Calculated properties

1. low-density amorphous InGaZnO₄ (5.53 g/cm³), In atom (bonded to 5 O and 1 H; to 6 O without the defect; 2.03 Å from the defect) at an O vacancy holding one H (charge +1; as H on metal; the missing O was bonded to 3 In and 1 Ga; nearest metals Ga at 1.9 Å, In at 2.3 Å, In at 2.4 Å, In at 2.5 Å and In at 3.0 Å): LAK on r²SCAN geometries (remark: such values missed their lab check, which had only other elements; a learned potential made the glass) C_Q(¹¹⁵In) 150 MHz
2. hafnium monosilicide [#62], (210)-oriented surface, outer planes as cut: Si2/Si2/Hf2/Hf2 at depths of 0.0/1.7/1.9/2.4 Å, axes: 6.9 × 3.8 × 5.2 Å: r²SCAN+rVV10//rev-vdW-DF2 (remark: not checked against measurements) surface energy per unit area (at mid-range chemical potentials) 2.51 J/m²
3. amorphous In-Ga oxide (In:Ga = 3:1), O atom (bonded to 2 In and 1 Ga; 3.16 Å from the defect) at an O vacancy (charge 0; the missing O was bonded to 4 In; nearest metals In at 1.8 Å, In at 2.2 Å, In at 2.3 Å, In at 2.4 Å and Ga at 3.6 Å): r²SCAN (remark: not checked against measurements; a learned potential made the glass; with the core hole its sign may differ) O 1s binding energy shift without final-state effects, relative to the O average in the defect-free film 0.07 eV, O 1s binding energy shift without final-state effects, relative to the same atom in the absence of the defect -0.14 eV
4. reaction 3 Ir(EtCp)(cod)(g) + 5 SiH3N(CH3)2(g) → Ir3Si5(s) + 3 cyclo[C(CHCH3)CHCHCHCH](g) + 3 CHCCCH(g) + 17/2 C2H2(g) + 5 HCN(g) + 28 H2(g), cod: 1,5-cyclooctadiene: ωB97M(2) with measured sublimation enthalpies and rev-vdW-DF2's formation energy of the solid (remark: the same calculation in ωB97M-V missed its lab check) reaction enthalpy at 298 K 43.25 eV
5. reaction Rh(C2H4)2(Cp)* → Rh(C2H4)(Cp)* + C2H4* on Rh(111) precovered with 10.2 O per nm², slab area 1.57 × 10⁻¹⁴ cm² per cell: RPBE//rev-vdW-DF2 (remark: any barrier to entering the layer is left out) Ea,app (from the gas-phase reactant) 0.94 eV
6. 4H-SiC(0001) with hydrogen surface termination, neutral Ga atom on Si's site, simulation box cross-sectional area: 0.98 nm2: r²SCAN+rVV10 change in the cell's outward dipole (with Ga in the top atomic layer, from the slab with Ga in the fifth atomic layer) -0.09 e Å, change in the cell's outward dipole (with Ga in the top atomic layer, without that site's H, from the slab with Ga in the fifth atomic layer) 0.11 e Å
7. Co(iPr-dad) adsorbed on Co/Si-terminated CoSi2(110), iPr-dad: 1,4-diisopropyl-1,4-diazabutadiene: optB88-vdW//rev-vdW-DF2 (remark: the same calculation in rev-vdW-DF2 missed its lab check) formation energy ΔEf with respect to solid cobalt and gaseous CH₄, NH₃ and H₂ 4.89 eV
8. aqueous cleavage of the Sn-O bond of Sn(OH)3-OZn(OH)(H2O)2 (a cluster model of an oxide of In, Ga, Zn or Sn, such as IGZO or ITO) by H2O2 (keeping its O-O bond), with 3 extra explicit water molecules and 1 M etchant, route where the new group first attaches to the metal: PBE0-D3(BJ)/SMD//B3LYP-D4 (remark: this method missed its lab check; another path, with a much lower barrier, may be taken instead; the metal has fewer neighbors than in many solids, so may react far more easily than its film; the metal may hold too few waters; ωB97M-V's barriers on metals are below measured ones; forms with a further bridge, which can be much lower, were left out) overall free-energy barrier ΔG‡ (25 °C, largest climb from the reactants or any earlier minimum) 48.1 kJ/mol, log10 k (Eyring, per bond, k in s⁻¹, 25 °C, 1 M etchant) 4.4
9. amorphous Al2O3 with 7.2 OH per nm², reaction [C2H2N3]* + Mo(CO)6 → [C2H2N3]Mo(CO)5* + CO at a full inhibitor layer of 1,2,4-triazole (bound by triazole + OH* → C2H2N3* + H2O; 2.7 per nm²), 1.11 nm² cell: r²SCAN+rVV10 (remark: not checked against measurements; an unconfirmed saddle; one patch of a glass that a learned potential made; the slab has a lower form) transition-state energy referenced to the reactants at infinite separation 0.90 eV, activation barrier from the adsorbed state 1.69 eV
10. reaction AlH(Cp)* → Al(Cp)* + H* on Al-terminated γ-TiAl(110): r²SCAN+rVV10//rev-vdW-DF2 (remark: this method puts whole depositions too far uphill; the slab's lower magnetic state isn't used) reaction energy for separately adsorbed reactants and products -0.56 eV
11. Ni(iPr-dad) adsorbed on Ni/Si-terminated NiSi(111), iPr-dad: 1,4-diisopropyl-1,4-diazabutadiene: rev-vdW-DF2 net Bader charge of the adsorbate -1.25 e, Δφ on adsorption at 1.54 nm² per adsorbate -1.02 eV, upper end of the adsorbate's harmonic vibrational spectrum 3066 cm-1
12. single Nb atom on suspended h-BN monolayer with a tetravacancy centred on one N whose 6 edge atoms are substituted by O, transition state for permeation through the layer: r²SCAN+rVV10 (remark: the top is a crossing of two electronic states) vertical distance from the sheet midplane 0.52 Å, Nb Bader charge 0.60 e, Hirshfeld spin moment of Nb 3.19 Bohr magnetons, net magnetic moment (spin) 5 Bohr magnetons, d_min(Nb–O) 2.34 Å, energy penalty for distorting the sheet 0.19 eV
13. gas-phase dissociative electron attachment e⁻ + Mo(NtBu)(NH2) → Mo(NH2)⁻ + NtBu: PBE0-D3(BJ)//ωB97X-D3(BJ) (remark: not checked against measurements) thermochemical reaction threshold ΔE(0 K) 4.12 eV
14. V_O in a-In-Ga-Zn-O (In:Ga:Zn = 1:2:1): HSE06 (remark: a learned potential made the glass; not checked against measurements) standard deviation over samples of the long-range migration barrier from the deepest site, charge +2 0.22 eV
15. dimer-reconstructed Si(100)-(2×1) surface with each dimer atom capped by one H, etch step (*Ge)(*Si)(*SiH)SiH + F2(g) → (*Ge)(*Si)SiHF + *SiHF (F2 breaking the Si-Si dimer bond; Ge in place of one of the site's Si neighbours), periodic surface cell, 1.18 nm² in area: rev-vdW-DF2//r²SCAN+rVV10 (remark: not checked against measurements) energy of the product relative to the separated reactants -7.51 eV, reaction energy ΔE = E(product) − E(separated reactants), most favorable site found -7.58 eV
16. monoclinic arsenic triselenide, As-site Mo (MoAs), Wyckoff position 4e, coordinated by 3 Se at 2.43 Å on average: r²SCAN+rVV10 with HSE06 band edges (remark: a lower state may be missing; less sure for a partly filled d or f shell) donor level (+/0) above Ev 0.62 eV, donor level (+/0) below Ec 1.37 eV, acceptor level (0/-) above Ev 1.55 eV, acceptor level (0/-) below Ec 0.45 eV
17. Bi single atom on defective free-standing 1H-MoSe₂ monolayer with one missing Mo atom: HSE06+rVV10 on r²SCAN+rVV10 geometries (remark: not checked against measurements; a trap on the path costs more to leave; assumes that the spin changes freely; leaving the opening costs more) barrier to cross the sheet from its landing position 1.22 eV
18. surface step CH₃CH* + O* → CH₂CH* + OH* on the (111) face of iridium: harmonic transition-state theory on rev-vdW-DF2 (remark: this method missed its lab check on barriers) lg(kf/s⁻¹) at 200 °C, site-normalised, unit coverages 2.6, lg(kf/s⁻¹) at 300 °C, site-normalised, unit coverages 4.4, lg(kf/s⁻¹) at 400 °C, site-normalised, unit coverages 5.7, log10 of the reverse reaction rate per site in s⁻¹ at unit coverages and 300 °C 4.3
19. [Fe(C₇H₆N₂)(OH)(H₂O)₄]²⁺ in aqueous solution, octahedral, sextet, ligand bound by 1 ring N, protonated at ring N; ligand, in any protonation state: benzimidazole: ωB97M-V/SMD//B3LYP-D4 with 12 explicit outer waters net IAO charge on the outer-sphere waters 0.55 e
20. V_O with 2 added H near the a-HfO₂/a-InGa₃Zn₂O₈ interface, at a depth of 1.0 Å in amorphous HfO₂ from interface 1: TASK (remark: one site in one model; the passivant doesn't stay bonded at the defect; includes a wider rearrangement of the stack; the same calculation in HSE06 missed its lab check) (+4/+2) charge transition level above the a-InGa₃Zn₂O₈ VBM 1.87 eV
21. NH₂ at the H-terminated 4H-SiC(0001) surface, one H atom per topmost Si, coverage 1.02 per nm², reacted: NH3 (with H from the surface, on Si): RPBE-D3//r²SCAN+rVV10 (remark: not checked against measurements; electrons probably enter the slab's conduction band, so it's sensitive to the cell and method; other products may be lower) reaction energy for chemisorption from the gas, with reaction at the surface (negative = exothermic) -1.36 eV
22. α-cristobalite SiO₂(101) at a single-silanol coverage of 4.9 groups/nm², etch step (*O)SiF3 + H2(g) → *OH + SiHF3(g) (H2 breaking the last Si-O back bond; once the site has reacted with 2 HF), simulation box with 1.63 nm² in-plane area: rev-vdW-DF2//r²SCAN+rVV10 (remark: not checked against measurements) E_ads of the reactant (negative if bound) -0.05 eV, ΔE (separated reactants → separated products) 1.05 eV, energy of reaction from infinitely separated reactants to surface-bound products prior to desorption 0.88 eV, E_des of the gaseous product 0.18 eV
23. added hydrogen atom in amorphous Pd₇₈Cu₆Si₁₆, averaged over cells, excluding ZPE: r²SCAN (remark: this method missed its lab check on diffusion barriers; for H in metallic glasses such barriers are mostly above the measured ones; a learned potential made the glass) permeation activation energy (per atom, referenced to gas-phase H₂) 0.10 eV
24. CHC adsorbed on Si-terminated C54-TiSi2(111): optB88-vdW//rev-vdW-DF2 (remark: the same calculation in rev-vdW-DF2 missed its lab check) formation energy relative to CH₄(g) and H₂(g) 2.93 eV